Calculated properties

Formula, System, Functional, Remark, Result
"hydroxylated (101) surface of α-cristobalite SiO2, 4.9 OH nm⁻², all single silanols", "reaction O-Hf(NEtMe)3* + O3 → O-Hf(NEtMe)2(NMeCHMe-OOOH)* (oxidant's insertion; following O-H* + Hf(NEtMe)4 → O-Hf(NEtMe)3* + HNEtMe; the grafted Hf is bonded to one O and one OH of the surface), 1.63 nm² surface cell", RPBE//r²SCAN+rVV10, not checked against measurements; a higher saddle may lie on the way; a spin crossing wasn't calculated; an electron probably moves on adsorption; its electronic state is in doubt; one determinant describes ozone poorly; the surface has already gained unpaired spins, "activation barrier, largest rise from a minimum to a saddle 0.28 eV"
"Ge(111), with one H on each top Ge atom", "etch step (*Ge)SiH3 → *GeH + SiH2(g) (SiH2 leaving), 1.25 nm² cell", rev-vdW-DF2//r²SCAN+rVV10, r2SCAN+rVV10 missed its lab check on barriers; a lower path may exist; no saddle was found, ΔE‡ 2.91 eV